{"formula": "Sn3MnO8", "sg": "Cmmm, No. 65", "xc": "r2SCAN+rVV10", "maximum local moment m_max [Bohr magnetons]": 2.46, "saturation magnetization [T]": 0.00, "magnetic energy difference ΔE = E_other − EFM (lowest-energy other order) [meV per magnetic atom]": -25}
{"formula": "Bi2Y2O", "sg": "C2/m, No. 12", "xc": "r2SCAN+rVV10", "ρ [g/cm³]": 7.97, "energy relative to competing phases [meV/atom]": 94, "cohesive energy (E_coh) [eV per atom]": 5.18, "density of states at the Fermi level [per eV per atom]": 0.22}
{"formula": "KPt2Sn", "sg": "Pmmn", "case": "(001) surface", "xc": "r2SCAN", "workfunction [eV]": 1.38}
{"formula": "CaNa8 (3 0 1)", "sg": "I4/mmm, No. 139", "xc": "r2SCAN", "workfunction [eV]": 2.90}
{"formula": "NbSc4C4 (1 0 0)", "sg": "C2/m, No. 12", "xc": "r2SCAN", "γ_surf [J m-2]": 1.33}
{"formula": "TiSi39C40 (0 1 0)", "sg": "Pm, No. 6", "xc": "r2SCAN", "remark": "on the TiSi3C4 side of (010), C next to Ti, H to C and Ti", "dissociative adsorption barrier of gas-phase CH4 (r2SCAN) [eV]": 0.46, "dissociation barrier of adsorbed CH4 (r2SCAN) [eV]": 0.83, "transition-state (TS) energy for CH4 splitting at the r2SCAN level [eV]": 0.46}
{"formula": "SnTi8Ge16O47", "sg": "P1, No. 1", "xc": "HSE06", "formation enthalpy [eV per atom]": -2.10}
{"formula": "Pt6PdNi3B", "sg": "Cmcm, No. 63", "xc": "r2SCAN", "total magnetic moment per atom [μB/atom]": 0.39}
{"formula": "IrKO4", "sg": "I4_1/a, No. 88", "xc": "r2SCAN", "modulus of elasticity in shear [GPa]": 10, "E [GPa]": 27}
{"formula": "MoPt15S16", "sg": "I-4, No. 82", "case": "double counting: following, kelvin: 600", "xc": "r2SCAN+DMFT at 600 K, paramagnetic", "DMFT spectral gap in the paramagnetic state [eV]": 0.0, "largest long-lived local moment along one axis in paramagnetic DMFT [Bohr magnetons]": 3.22, "largest single-axis instantaneous local moment from dynamical mean-field theory [Bohr magnetons]": 3.42}
{"formula": "K6MgSi8", "sg": "Pa-3", "xc": "HSE06", "theoretical band gap [eV]": 2.57}
{"formula": "Sn3Na4GeP4", "sg": "R3m, No. 160", "xc": "HSE06", "theoretical band gap [eV]": 0.96}
{"formula": "ZnLiGe3N5", "sg": "P2_1, No. 4", "xc": "r2SCAN", "modulus of elasticity in shear [GPa]": 96, "E [GPa]": 238}
{"formula": "Ta2CSeS", "sg": "P6_3mc, No. 186", "xc": "r2SCAN+rVV10", "modulus of elasticity in shear [GPa]": 49, "E [GPa]": 122}
{"formula": "Co2Mo3Si3", "sg": "Pm, No. 6", "xc": "r2SCAN", "average volume per atom [Å3/atom]": 12.4}
{"formula": "Ti5ScN3 (0 1 1)", "sg": "Pmn2_1, No. 31", "xc": "r2SCAN", "γ_surf [J m-2]": 2.30}